Simulation summary

At the HSE06 hybrid DFT level, HfNi4Au (F-43m) shows a near-Fermi-level density of states (DOS, window half-width ≈ 0.2 eV) of 0.420 states/eV per atom, a Hill shear modulus of 95.13 GPa, an E_VRH of 246.8 GPa, a stiffness matrix element C11 of 314.0 GPa, a stiffness matrix element C12 of 147.0 GPa and a stiffness matrix element C44 of 103.8 GPa.
According to DFT-LDA, BaY (P-3m1) has a near-Fermi-level density of states (DOS, window half-width ≈ 0.2 eV) of 1.410 states/eV per atom.
According to LDA (VWN), SnWS4 (P2/m) has a near-Fermi-level density of states (DOS, window half-width ≈ 0.2 eV) of 0.269 states/eV per atom.
At the HISS+SOC level, Be2Au (Fd-3m) shows a near-Fermi-level density of states (DOS, window half-width ≈ 0.2 eV) of 0.106 states/eV per atom.
According to DFT (PBEsol), MnAlO3 (R-3) (remark: not the ground state) has a near-Fermi-level density of states (DOS, window half-width ≈ 0.2 eV) of 0.587 states/eV per atom, a spin polarisation near the Fermi level of 99.81 % and a max. atomic spin moment m_s of 3.425 μ_B.
According to DFT (PBEsol), Hf3TaAl2C2 (P3m1) has a near-Fermi-level density of states (DOS, window half-width ≈ 0.2 eV) of 0.332 states/eV per atom, a Hill shear modulus of 116.7 GPa, an E_VRH of 281.2 GPa, a stiffness matrix element C11 of 317.8 GPa, a stiffness matrix element C12 of 73.89 GPa and a stiffness matrix element C13 of 92.96 GPa.
According to rVV10, Ta2CTe2 (R-3m) (on the lattice of Ta2CSe2) has a near-Fermi-level density of states (DOS, window half-width ≈ 0.2 eV) of 0.210 states/eV per atom.
At the mBEEF level, ruthenium monophosphide (Cmcm) shows a near-Fermi-level density of states (DOS, window half-width ≈ 0.2 eV) of 0.481 states/eV per atom and a Fermi-surface average of v_F of 5.619 10⁵ m/s.
According to r2SCAN meta-GGA, SrFePtP2 (I-4m2) has a near-Fermi-level density of states (DOS, window half-width ≈ 0.2 eV) of 0.486 states/eV per atom.
According to LDA (VWN), L12 MnPt3 (Pm-3m) has a near-Fermi-level density of states (DOS, window half-width ≈ 0.2 eV) of 0.876 states/eV per atom, a Fermi-surface average of v_F of 3.833 10⁵ m/s, a spin polarisation near the Fermi level of 30.38 % and a max. atomic spin moment m_s of 3.699 μ_B. As measured, it has an ordered moment of 3.64 μB (Cu3Au type, for Mn, ordered state).
At the r2SCAN+SOC level, NaIr2 (Fd-3m) (on the lattice of NaPt2) shows a near-Fermi-level density of states (DOS, window half-width ≈ 0.2 eV) of 1.064 states/eV per atom.
According to DFT (PBEsol), Hf2Ge (I4/mcm) has a near-Fermi-level density of states (DOS, window half-width ≈ 0.2 eV) of 0.407 states/eV per atom, an intraband plasma frequency ω_p (isotropic average) of 3.841 eV, an ω_p (basal plane) of 2.919 eV, an intraband plasma frequency ω_p (E ∥ c) of 5.216 eV, an orientationally averaged ρλ figure of merit of 17.35 10⁻¹⁶ Ω m² and a resistivity–mean free path product in the basal plane of 27.33 10⁻¹⁶ Ω m².